Computed values

At the PBEsol + SOC level, HfRh4Zn2In in P4/mmm shows an electron–phonon coupling constant λ of 0.09, a partial λ of the lowest three phonon branches relative to λ_tot of 29 %, a superconducting Tc of 0.00 K, an anisotropic superconducting transition temperature of 0.00 K, an electronic heat capacity coefficient renormalised by electron-phonon coupling of 3.8 mJ/(K² mol of formula units) and a density of states at the Fermi level for both spins of 0.18 per eV per atom.
At the r2SCAN level, Zr2CSb in P6_3/mmc, #194 shows an electron–phonon coupling constant λ of 0.58, a partial λ of the lowest three phonon branches relative to λ_tot of 29 %, a superconducting Tc of 2.5 K, an anisotropic superconducting transition temperature of 2.6 K, a critical temperature Tc estimated with McMillan's equation of 2.9 K and a critical temperature Tc estimated with the Allen–Dynes equation of 3.0 K.
At the r2SCAN level, CuPt7 in Fm-3m, #225 shows an electron–phonon coupling constant λ of 0.46, a partial λ of the lowest three phonon branches relative to λ_tot of 26 %, a superconducting Tc of 0.55 K, an anisotropic superconducting transition temperature of 0.77 K, a critical temperature Tc estimated with McMillan's equation of 0.62 K and a critical temperature Tc estimated with the Allen–Dynes equation of 0.63 K.
According to r2SCAN, Ti6O in P-31m, #162 has an electron–phonon coupling constant λ of 0.41, a partial λ of the lowest three phonon branches relative to λ_tot of 32 %, a superconducting Tc of 0.44 K, an anisotropic superconducting transition temperature of 0.51 K, a critical temperature Tc estimated with McMillan's equation of 0.51 K and a critical temperature Tc estimated with the Allen–Dynes equation of 0.51 K.
At the r2SCAN level, GaNiCa2 in R3m, #160 shows an electron–phonon coupling constant λ of 0.57, a partial λ of the lowest three phonon branches relative to λ_tot of 67 %, a superconducting Tc of 1.0 K, an anisotropic superconducting transition temperature of 2.0 K, a critical temperature Tc estimated with McMillan's equation of 1.3 K and a critical temperature Tc estimated with the Allen–Dynes equation of 1.3 K.
Measurements on BiPd (α, P21) find a superconducting temperature of 3.7 K (single crystal, tunnel diode oscillator). According to r2SCAN, BiPd in P6_3/mmc, #194 has an electron–phonon coupling constant λ of 0.46, a partial λ of the lowest three phonon branches relative to λ_tot of 51 %, a superconducting Tc of 0.36 K, an anisotropic superconducting transition temperature of 0.40 K, a critical temperature Tc estimated with McMillan's equation of 0.41 K and a critical temperature Tc estimated with the Allen–Dynes equation of 0.42 K.
At the PBEsol level, L10 NiFe in P4/mmm, #123 shows a λep (minority spin) of 0.31 and a transport e-ph coupling strength of minority-spin electrons of 0.34.
According to PBEsol, Co2Ni in P-3m1 has a λep (minority spin) of 0.42 and a transport e-ph coupling strength of minority-spin electrons of 0.47.